Computed values

Formula & Symmetry & Case & Functional & Remark & Result \\
\hline
ordered Rb$_2$Se$_{0.5}$Te$_{0.5}$ & R$\bar{3}$m, no. 166 & (11$\bar{2}$0)-oriented surface, 5.8 Å slab & TM & - & electron affinity 1.54 eV \\
AuCu$_3$Sn$_4$ & P$\bar{3}$m1, no. 164 & neutral missing Cu atom ($\mathrm{v_{Cu}}$) (site 3 of 4), 48-atom cell, chemical potentials of the pure elements & DFT-HSE06 & doubtful: it includes the strain energy of another functional's geometry & formation energy 0.40 eV \\
BiSbSeTe2 & R-3m & sheet, 2 layers & MS0 & - & computed E$_g$ 0.49 eV \\
arsenopyrite-type FeAsSe & - & (110)-oriented surface, 11.8 Å slab & r2SCAN+rVV10 & - & net magnetic moment μ 0.45 Bohr magnetons per atom \\
Hf$_2$ZrIrAu$_2$Al$_3$ & Amm2, no. 38 & - & DFT-r2SCAN & - & volume per atom 17.9 Å^3/atom \\
V4AlC2P & P-6m2 & (11-20) surface, 7.4 Å film & DFT-r2SCAN & - & electronic density of states near the Fermi level (within about 0.2 eV) 0.746 states/eV per atom \\
Sb$_4$AsPTeS$_3$ & Cm, no. 8 & - & rev-vdW-DF2 & - & volume per atom 25.5 Å^3/atom \\
lead polonide & Fm$\bar{3}$m, no. 225 & (110)-oriented surface, 11.6 Å slab & DFT-PBEsol & - & vacuum work function 4.44 eV \\
Co2NiAl & I-4m2 & neutral Ni-on-Co antisite (site 2 of 2), 32-atom cell & DFT-HSE06 & - & electronic density of states near the Fermi level (within about 0.4 eV) 0.338 states/eV per atom; spin polarization near the Fermi level -19.32 %; total spin moment m$_s$ of the cell 28.45 Bohr magnetons; max. atomic spin moment m$_s$ 1.954 Bohr magnetons \\
MoCS & Cmc2$_1$, no. 36 & (010)-oriented surface, 20.2 Å slab & DFT (LDA) & - & electronic density of states near the Fermi level (within about 0.2 eV) 0.414 states/eV per atom \\
chalcopyrite copper gallium sulfide & - & C substituting for Ga ($\mathrm{C_{Ga}}$), doped with 25% carbon & WC & - & total spin moment m$_s$ of the cell 0.990 Bohr magnetons; max. atomic spin moment m$_s$ 0.185 Bohr magnetons \\
AuCu$_6$Sn$_5$ & P$\bar{6}$m2, no. 187 & neutral Au-on-Sn antisite ($\mathrm{Au_{Sn}}$) (site 3 of 3), 36-atom cell, chemical potentials of the pure elements & DFT-PBEsol & - & formation energy 0.61 eV \\